1. Mg$_{2}$PaN$_{3}$ (131) in C2/m, #12: r²SCAN surface energy 0.89 J/m²
2. Ta$_{2}$Mo$_{2}$GaB$_{4}$ (001) in Immm, #71: r²SCAN (remark: on (001), next to Mo) barrier to splitting gaseous H2O in r2SCAN 0.06 eV, barrier to splitting adsorbed H2O in r2SCAN 0.74 eV, transition-state energy for splitting H2O in r2SCAN 0.06 eV
3. BeGa2SnP4 in I-4: r2SCAN+rVV10 shear modulus 56 GPa, Young's modulus 138 GPa
4. LaRuGe in I4/mmm, #139: r²SCAN bulk modulus 68 GPa
5. LiCrSiO$_{4}$ in Pnma, #62: r2SCAN+U shear modulus 96 GPa, Young's modulus 236 GPa
6. BaSr2Ca2Si2N6 in C2/c: r²SCAN density 4.22 g/cm³, energy above competing phases 15 meV/atom, cohesive energy 4.94 eV/atom
7. Ta$_{2}$NbCdP$_{2}$S$_{2}$ in Pmn2$_{1}$, #31: r²SCAN net moment 0.00 μB per atom
8. NaY$_{6}$Zr$_{2}$N$_{9}$ in R3m, #160: r²SCAN volume 14.2 Å³ per atom
9. CsTaAs$_{2}$ in C2/c, #15: HSE06 calculated band gap 0.24 eV
10. Ba$_{3}$H$_{2}$Si$_{2}$O$_{6}$ in P3, #143: r2SCAN+rVV10 volume 17.5 Å³ per atom
11. Na3Mg4CdOF11 in Pm: r2SCAN+rVV10 hole self-trapping energy 1.61 eV, depth of the self-trapped hole's level 3.24 eV
12. Fe$_{7}$Pd$_{3}$ in P$\bar{1}$, #2: r²SCAN bulk modulus 175 GPa